We ran DFT-r2SCAN on Ag5(AsO4)F2 (Amm2) and found that its nearest-neighbour As–O distance is 1.70 angstrom, its nearest-neighbour Ag–O distance is 2.19 angstrom and its nearest-neighbour Ag–F distance is 2.33 angstrom.

We ran r²SCAN+rVV10 on InPSe2S2 (C2) and found that its nearest-neighbour P–S distance is 2.05 angstrom, its nearest-neighbour P–Se distance is 2.21 angstrom and its nearest-neighbour In–S distance is 2.52 angstrom.

We ran r²SCAN+rVV10 on ordered Cs0.5Na0.5MgSb (P4mm) and found that its nearest-neighbour Mg–Sb distance is 2.86 angstrom, its nearest-neighbour Na–Mg distance is 3.39 angstrom and its nearest-neighbour Cs–Sb distance is 3.82 angstrom.

We ran DFT-r2SCAN on Fe2Pd5Cu (I4/mmm) and found that its nearest-neighbour Fe–Pd distance is 2.68 angstrom, its nearest-neighbour Pd–Cu distance is 2.68 angstrom and its minimum Pd–Pd interatomic distance is 2.68 angstrom.

We ran r²SCAN+rVV10 on C30H24MnN4O8 (P-1) and found that its nearest-neighbour Mn–O distance is 2.15 angstrom.

We ran r²SCAN+rVV10 on C5H4CuO4 (P4_12_12) and found that its nearest-neighbour H–C distance is 1.08 angstrom, its nearest-neighbour C–O distance is 1.26 angstrom, its minimum C–C interatomic distance is 1.47 angstrom and its nearest-neighbour Cu–O distance is 1.92 angstrom.

When Mg17PtAl11 (Cm) is calculated with DFT-r2SCAN, the nearest-neighbour Pt–Al distance is 2.53 angstrom, the minimum Al–Al interatomic distance is 2.65 angstrom, the nearest-neighbour Mg–Pt distance is 2.78 angstrom, the nearest-neighbour Mg–Al distance is 2.86 angstrom and the minimum Mg–Mg interatomic distance is 2.96 angstrom.

We ran r²SCAN+rVV10 on ordered Hg0.5Zn0.5Br2 (I4_1/a) and found that its nearest-neighbour Zn–Br distance is 2.42 angstrom and its nearest-neighbour Hg–Br distance is 2.64 angstrom.

We ran r²SCAN+rVV10 on C10H7N3S2 (P2_1/m) and found that its nearest-neighbour C–H distance is 1.08 angstrom, its nearest-neighbour C–N distance is 1.16 angstrom, its minimum C–C interatomic distance is 1.39 angstrom and its nearest-neighbour C–S distance is 1.73 angstrom.

When Sr8Y (I4/mmm) is calculated with DFT-r2SCAN, the minimum Sr–Sr interatomic distance is 3.93 angstrom and the nearest-neighbour Sr–Y distance is 4.00 angstrom.

When Ba2ZnIn3Sn4 (P-4m2) is calculated with DFT-r2SCAN, the nearest-neighbour In–Sn distance is 2.84 angstrom, the nearest-neighbour Zn–Sn distance is 2.92 angstrom and the nearest-neighbour Ba–Zn distance is 3.76 angstrom.

When Rb2BaZn2O4 (C2/m) is calculated with DFT-r2SCAN, the nearest-neighbour Zn–O distance is 1.88 angstrom, the nearest-neighbour Ba–O distance is 2.66 angstrom and the nearest-neighbour Rb–O distance is 2.82 angstrom.

We ran DFT-r2SCAN on La4In3Ge (Pmm2) and found that its nearest-neighbour In–Ge distance is 2.84 angstrom, its minimum In–In interatomic distance is 2.91 angstrom, its nearest-neighbour La–Ge distance is 3.26 angstrom and its nearest-neighbour La–In distance is 3.34 angstrom.

When MoNi2Rh (Pmm2) is calculated with DFT-r2SCAN, the nearest-neighbour Mo–Ni distance is 2.54 angstrom and the nearest-neighbour Ni–Rh distance is 2.59 angstrom.

We ran DFT-r2SCAN on Au8Zn2Si (Immm) and found that its nearest-neighbour Au–Si distance is 2.46 angstrom, its nearest-neighbour Au–Zn distance is 2.71 angstrom and its minimum Au–Au interatomic distance is 2.79 angstrom.

When C31H16BF13N2 (P1) is calculated with r²SCAN+rVV10, the nearest-neighbour C–H distance is 1.08 angstrom, the nearest-neighbour C–F distance is 1.33 angstrom, the nearest-neighbour C–N distance is 1.35 angstrom, the nearest-neighbour B–F distance is 1.38 angstrom and the minimum C–C interatomic distance is 1.38 angstrom.

We ran DFT-r2SCAN on CrNi2Ir (P4/mmm) and found that its nearest-neighbour Cr–Ir distance is 2.56 angstrom and its minimum Ni–Ni interatomic distance is 2.56 angstrom.

We ran r²SCAN+rVV10 on HoBr2Cl (C2/m) and found that its nearest-neighbour Ho–Cl distance is 2.62 angstrom and its nearest-neighbour Ho–Br distance is 2.78 angstrom.

When Ca2Au2Bi (P4/mbm) is calculated with r²SCAN+rVV10, the minimum Au–Au interatomic distance is 2.79 angstrom, the nearest-neighbour Ca–Au distance is 3.01 angstrom and the nearest-neighbour Au–Bi distance is 3.27 angstrom.

We ran DFT-r2SCAN on LaPdAu4 (F-43m) and found that its minimum Au–Au interatomic distance is 2.75 angstrom, its nearest-neighbour Pd–Au distance is 3.24 angstrom and its nearest-neighbour La–Au distance is 3.25 angstrom.

We ran r²SCAN+rVV10 on C13H10N2O3 (P-1) and found that its nearest-neighbour H–N distance is 1.01 angstrom, its nearest-neighbour C–H distance is 1.08 angstrom, its nearest-neighbour C–N distance is 1.16 angstrom, its nearest-neighbour C–O distance is 1.23 angstrom and its minimum C–C interatomic distance is 1.36 angstrom.

We ran DFT-r2SCAN on IrPt4Cu3 (I4/mmm) and found that its nearest-neighbour Pt–Cu distance is 2.66 angstrom and its nearest-neighbour Ir–Pt distance is 2.70 angstrom.

We ran r²SCAN+rVV10 on Cs3HIBr (P2_1/m) and found that its nearest-neighbour Cs–H distance is 2.87 angstrom, its nearest-neighbour Cs–Br distance is 3.60 angstrom and its nearest-neighbour Cs–I distance is 3.85 angstrom.

When Sn2TaS2 (P6_3/mmc) is calculated with r²SCAN+rVV10, the nearest-neighbour Ta–S distance is 2.46 angstrom and the minimum Sn–Sn interatomic distance is 3.30 angstrom.

We ran DFT-r2SCAN on Ba3Zn3In2 (Cmcm) and found that its nearest-neighbour Zn–In distance is 2.72 angstrom, its minimum Zn–Zn interatomic distance is 2.86 angstrom and its nearest-neighbour Ba–Zn distance is 3.40 angstrom.

When Hf4IrSi (P4/mcc) is calculated with DFT-r2SCAN, the minimum Ir–Ir interatomic distance is 2.73 angstrom, the minimum Si–Si interatomic distance is 2.73 angstrom and the nearest-neighbour Hf–Ir distance is 2.78 angstrom.

When Ca3Ag4In (P4/mmm) is calculated with DFT-r2SCAN, the nearest-neighbour Ag–In distance is 3.06 angstrom and the nearest-neighbour Ca–Ag distance is 3.06 angstrom.

When CaZrSe3 (Pnma) is calculated with r²SCAN+rVV10, the nearest-neighbour Zr–Se distance is 2.61 angstrom and the nearest-neighbour Ca–Se distance is 2.95 angstrom.

When ThTiSi3 (P6_3/mmc) is calculated with DFT-r2SCAN, the minimum Si–Si interatomic distance is 2.40 angstrom, the nearest-neighbour Ti–Si distance is 2.58 angstrom and the nearest-neighbour Th–Si distance is 3.08 angstrom.

When C12H16Cl2N4O5 (P-1) is calculated with r²SCAN+rVV10, the nearest-neighbour H–Cl distance is 1.98 angstrom.

When Sr2SnBi4 (I4/mmm) is calculated with r²SCAN+rVV10, the minimum Bi–Bi interatomic distance is 3.40 angstrom and the nearest-neighbour Sr–Sn distance is 3.40 angstrom.

When Rb4AuCl3 (Cmmm) is calculated with r²SCAN+rVV10, the nearest-neighbour Rb–Cl distance is 3.25 angstrom and the nearest-neighbour Rb–Au distance is 3.37 angstrom.